Compound & Symmetry & measured & Theory & G [GPa] & Elastic modulus [GPa] \\
\hline
Y$_2$Co$_2$Al & Immm, orthorhombic & - & PBEsol & 35 & 93 \\
Cu$_2$Zn & P$\bar{3}$m1, trigonal & Cu2Zn (phase not stated): Young's modulus 99.665 GPa (transverse vibrations) & r2SCAN & 46 & 124 \\